DFT-PBEsol predicts that ordered Sn0.5Si0.25Ge0.25O2 (Pmmm) has a shear sound speed (polycrystalline) of 4.141 km s⁻¹ and a Debye temperature from elastic constants of 628.0 K.
MACE-MPA-0 (machine-learned potential) predicts that ordered Zn0.5Cd0.5Al2O4 (F-43m) has a shear sound speed (polycrystalline) of 3.970 km s⁻¹ and a Debye temperature from elastic constants of 608.2 K.